Computed values

DFT-r2SCAN gives a neutral B vacancy (V(B)) (next to 5 B and 1 C) in rhombohedral tetraboron carbide (30-atom cell) a total spin magnetic moment of the cell of 0.968 μ_B and a maximum spin magnetic moment on a single atom of 0.144 μ_B. DFT (LDA) gives a Bi substitutional on Cd (Bi(Cd)) in ordered Zn0.5Cd0.5Te in P-4m2 (12.5% Bi) (remark: doubtful) a total spin magnetic moment of the cell of 0.249 μ_B and a maximum spin magnetic moment on a single atom of 0.107 μ_B. DFT (LDA) gives an Al substitutional on Ge (Al(Ge)) (site 2 of 2) in ScGe2SbTe5 in P3m1 (1 in 8) (remark: doubtful: the moment doesn't fit the electron count, so bands are partly filled on this k-mesh) a total spin magnetic moment of the cell of 0.543 μ_B and a maximum spin magnetic moment on a single atom of 0.135 μ_B. DFT-r2SCAN gives a Ru substitutional on Ga (Ru(Ga)) (site 1 of 2) in In2Ga2AlP5 in Cm (1 in 6) a total spin magnetic moment of the cell of 1 μ_B and a maximum spin magnetic moment on a single atom of 0.515 μ_B. DFT-PBEsol gives a Pt substitutional on Li (Pt(Li)) (3-fold site) in Li2HfWO6 in R3 (1 in 8) a total spin magnetic moment of the cell of 1 μ_B and a maximum spin magnetic moment on a single atom of 0.722 μ_B. DFT (LDA) predicts that a neutral Zr vacancy (V(Zr)) in HfZrN2Cl2 in R3m (24-atom cell) has a total spin magnetic moment of the cell of 1.996 μ_B and a maximum spin magnetic moment on a single atom of 0.431 μ_B. DFT-PBE gives N substituting for O in wurtzite ZnO in P63mc (1 in 18) a total spin magnetic moment of the cell of 0.987 μ_B and a maximum spin magnetic moment on a single atom of 0.339 μ_B. DFT-PBE predicts that a Zn substitutional on In (Zn(In)) in ordered Sc0.8In0.2N in I4/mmm (1 in 5) (remark: doubtful) has a total spin magnetic moment of the cell of 0.479 μ_B and a maximum spin magnetic moment on a single atom of 0.065 μ_B.